eta-carbide Mn3W3C | r²SCAN | maximum local moment m_max 2.90 μB | magnetisation μ0M 0.40 T | unsigned degree of spin polarisation at EF 10 %